{"formula": "cubic cesium lithium chromate", "sg": "F-43m", "xc": "AM05", "volume [Å³/atom]": 19.7}
{"formula": "tetragonal La2FeAlO6", "sg": "P4/mmm", "xc": "r²SCAN", "N(E) within ~0.2 eV of E_F [states/eV per atom]": 0.233, "spin polarization P close to the Fermi level [%]": -52.44}
{"formula": "orthorhombic TaTiSi2", "sg": "Cmmm", "case": "(001) in-plane biaxial strain of -3%, no out-of-plane cell relaxation", "xc": "GGA-PBEsol", "N(E) within ~0.2 eV of E_F [states/eV per atom]": 0.508, "E_strain [meV atom⁻¹]": 30.97, "mean biaxial stress (tension positive) [GPa]": -11.58}
{"formula": "monoclinic K2Mn2O3", "sg": "P2_1/c", "case": "biaxially strained by -1.5% in the (100) plane", "xc": "GGA-PBE", "volume [Å³/atom]": 16.4}